Simulation summary

surface reaction NH3_ads → NH2_ads + H_ads on single-crystal Ir(100) by harmonic transition-state theory on RPBE//rev-vdW-DF2 => log10 of the forward rate constant in s⁻¹ at 200 °C 0.7, log10 of the forward rate constant in s⁻¹ at 300 °C 2.7, log10 of the forward rate constant in s⁻¹ at 400 °C 4.1, base-10 logarithm of the per-site reverse rate constant in s⁻¹ at 300 °C and unit coverages 1.2, log10 of the reactive sticking coefficient at 300 °C -5.9
the reaction CF3C(O)2CC(CF3)O* → CF3C(O)CC(CF3)O* + O* on Rh(100) by harmonic transition-state theory on r2SCAN+rVV10//rev-vdW-DF2 (remark: the same calculation in rev-vdW-DF2 missed its lab check on barriers) => log10 of the forward rate constant in s⁻¹ at 200 °C 10.6, log10 of the forward rate constant in s⁻¹ at 300 °C 11.1, log10 of the forward rate constant in s⁻¹ at 400 °C 11.5, base-10 logarithm of the per-site reverse rate constant in s⁻¹ at 300 °C and unit coverages 1.1